* TiHfS₂Se₂, freestanding sheet: GGA-PBEsol electron affinity χ 5.8 eV
* cobalt dibromide (CoBr₂), freestanding sheet: GGA-PBE (remark: not the ground state; doubtful) electron affinity χ 5.7 eV
* Bi2S3, sheet: GGA-PBE electron affinity χ 5.4 eV
* Hf₂Ti₂S₄TeSe₃, freestanding sheet, -0.75% uniaxial strain along a shortest lattice vector: r²SCAN (remark: doubtful) electron affinity χ 5.4 eV
* Mg2SiSe6S, sheet, -1.5% biaxial strain in its plane: r²SCAN (remark: doubtful: the cells may differ in a second way, such as a distortion that only some of them made, so their differences needn't come from the stated change) electron affinity χ 5.1 eV
* As2Te3, sheet, +0.8% biaxial strain in its plane: r²SCAN+D3(BJ) electron affinity χ 4.2 eV
* CdHgBr₄, freestanding sheet: GGA-PBEsol electron affinity χ 4.9 eV
* GeSnSe₄, freestanding sheet: GGA-PBEsol electron affinity χ 5.5 eV
* WSeTe, freestanding sheet, -2% biaxial strain in its plane: r²SCAN+D3(BJ) (remark: doubtful) electron affinity χ 3.9 eV
* GeSSe, freestanding sheet: GGA-PBEsol (remark: doubtful) electron affinity χ 5.9 eV
* molybdenum(IV) sulfide (MoS₂), freestanding sheet: HSE electron affinity χ 4.2 eV
* GeBi₂Te₄, freestanding sheet: GGA-PBE electron affinity χ 4.3 eV
* SnS2, sheet, +3% biaxial strain in its plane: PBE+D3(BJ) electron affinity χ 5.3 eV
* WMoTe₄, freestanding sheet: GGA-PBE electron affinity χ 3.7 eV
* WS2, sheet: HSE06@PBE electron affinity χ 3.4 eV
* Sb₃InSe₂Te₄, freestanding sheet: HSE06@PBE (remark: doubtful) electron affinity χ 4.3 eV
* WMo₃SSe₇, freestanding sheet, -2% biaxial strain in its plane: WC (remark: doubtful) electron affinity χ 3.8 eV
* InSb₃Te₆, freestanding sheet, on the lattice of BiSb3Te6: HSE (remark: doubtful) electron affinity χ 4.8 eV
* aluminum triiodide (AlI₃), freestanding sheet: GGA-PBEsol electron affinity χ 3.5 eV
* BaIn₂Te₄, freestanding sheet: PBE0@PBE electron affinity χ 4.6 eV
* germanium(II) sulfide (GeS), freestanding sheet, on the lattice of GeSe: GGA-PBE electron affinity χ 3.5 eV
* InGaNb₂S₄Se₄, freestanding sheet: HSE (remark: doubtful) electron affinity χ 5.2 eV
* GeSe, sheet: PBE+SOC electron affinity χ 3.4 eV
* BiSb₃S₆, freestanding sheet: GGA-PBE (remark: doubtful) electron affinity χ 5.1 eV
* Ga4TeSeS2, sheet: LAK (remark: doubtful) electron affinity χ 4.1 eV
* BiSb₅Se₂Te₇, freestanding sheet: r²SCAN (remark: doubtful) electron affinity χ 4.5 eV
* Sn₂S₃Se, freestanding sheet: GGA-PBE (remark: doubtful: the cells may differ in a second way, such as a distortion that only some of them made, so their differences needn't come from the stated change) electron affinity χ 5.4 eV
* PtPdS₄, freestanding sheet, +1.5% biaxial strain in its plane: GGA-PBE electron affinity χ 5.2 eV
* WMoS₄, freestanding sheet: r²SCAN electron affinity χ 4.1 eV
* TiS2, sheet: GGA-PBE electron affinity χ 5.7 eV
* AgCrP2Se6, sheet, +2.4% uniaxial strain in its plane, at right angles to a shortest lattice vector: DFT-LDA electron affinity χ 4.7 eV
* Sn₂Pb₂S₃Te, freestanding sheet: rev-vdW-DF2 (remark: doubtful) electron affinity χ 3.0 eV